Computed values

Q: What does r2SCAN+SOC give for MgC2 in P42/mnm?
A: The theoretical maximum bandgap in the neighbourhood of the Fermi energy is 2.905 eV and the theoretical highest occupied to lowest unoccupied eigenvalue gap is 2.905 eV.

Q: What does HSE06 hybrid DFT give for orthorhombic SrMgCl₄ in Cmmm, orthorhombic?
A: The theoretical E_g is 5.75 eV.

Task: estimate the r2SCAN+SOC result for a neutral Nb-on-W antisite (next to 2 Nb and 6 Ta) in Ta2NbW3 in Cmmm (36-atom cell).
Answer: electronic density of states near the Fermi level (within about 0.4 eV) 0.761 states/eV per atom

Q: What does r2SCAN meta-GGA give for silicon-site nickel (Ni_Si) (next to 3 Ru, 4 Sc and 2 Ti) in monoclinic Sc₂TiRu₃Si₃ in Cm, monoclinic (1 out of 9)?
A: The lattice parameter a is 6.884 Å, the lattice constant b is 11.85 Å, the lattice constant c is 3.263 Å, the average bond length at the dopant site (9 nearest neighbors) is 2.610 Å and the ΔV/V (per-atom volumes) is -0.684 %.

Task: estimate the DFT (PBEsol) result for monoclinic V₄Cr₅ in C2/m, monoclinic.
Answer: enthalpy of formation -0.09 eV per atom

Q: What does HSE06 hybrid DFT give for a monoclinic FeTi₂Si₂(010) slab in C2/m, monoclinic (7.5 Å thick layer) (remark: doubtful: it includes the strain energy of another functional's geometry)?
A: The surface energy is 1.97 J/m^2.

Q: What does r2SCAN meta-GGA give for HfVSi2O7 in C2?
A: The maximum site-projected spin moment is 2.404 Bohr magnetons.

Q: What does r2SCAN+D4 give for an orthorhombic SrCaZnAs₂(110) slab in Cmc2₁, orthorhombic (8.2 Å thick layer)?
A: The electron affinity χ is 1.84 eV.

Task: estimate the r2SCAN meta-GGA result for a neutral germanium vacancy defect (v_Ge) in orthorhombic ZrGe₂Si₃N₈ in Imm2, orthorhombic (calculated in a cell of 28 atoms).
Answer: mean radial displacement of the defect's first coordination shell (positive outward) 0.114 Å and maximum atomic displacement in the host lattice 0.212 Å

Q: What does HSE06 hybrid DFT give for a neutral palladium vacancy defect (v_Pd) in a sheet of palladium selenite (calculated in a cell of 40 atoms)?
A: The ionization potential (IP) is 6.46 eV.

Task: estimate the DFT (PBEsol) result for a neutral Br vacancy (3-fold site) in Cs3Li2Br5 in Imm2 (30-atom cell) (remark: doubtful: it relaxed to a cell whose proportions differ from the given one's by over 8%).
Answer: net spin magnetisation per cell 1 Bohr magnetons and maximum site-projected spin moment 0.050 Bohr magnetons

Task: estimate the HSEsol result for a hexagonal ZrNiGe(101̄0) slab in P6₃mc, hexagonal (14.1 Å thick layer).
Answer: work function φ 4.84 eV

Task: estimate the v2-sregTM result for silver-site gold (Au_Ag) (site 1 of 5) in tetragonal Ag₁₂AlSn₃ in P4/mmm, tetragonal (8.33% Au substitution) (remark: doubtful).
Answer: electronic density of states near the Fermi level (within about 0.4 eV) 0.281 states/eV per atom

Q: What does SOGGA give for titanium-site rhodium (Rh_Ti) (3-fold site) in ε-titanium monoxide (1 out of 18)?
A: The electronic density of states near the Fermi level (within about 0.4 eV) is 0.273 states/eV per atom.

Q: What does LAK give for tetragonal chromium monoboride?
A: The electronic density of states near the Fermi level (within about 0.4 eV) is 0.566 states/eV per atom.

Task: estimate the DFT (PBEsol) result for Pr2Ni2O3N in Fmmm.
Answer: enthalpy of formation -1.92 eV per atom